Calculated properties

crystal  symmetry  system  functional  remark  principal ¹¹⁵In hyperfine value (smallest in size) [MHz]  principal ¹¹⁵In hyperfine value (middle in size) [MHz]  principal ¹¹⁵In hyperfine value (largest in size) [MHz]
bixbyite In2O3  -  substitutional Tc on the In site (TcIn), charge +3, spin 1/2, on the In site with 6 O at a mean 2.19 Å, about C2 symmetry, nucleus: In with 5 O at 2.12 to 2.18 Å, 3.49 Å from the atom with the most spin, mean of 2 alike  HSE  the isotropic part lacks core polarization  31.1  31.4  34.6
zinc-blende InP  F-43m, #216  O–S complex (OP–SP), charge +1, spin 1/2, about Cs symmetry, nucleus: In with 1 O at 2.30 Å and 3 P at 2.57 to 2.59 Å, 3.74 Å from the atom with the most spin, mean of 2 alike  HSE  this charge is never the stable one; the isotropic part lacks core polarization  558  559  629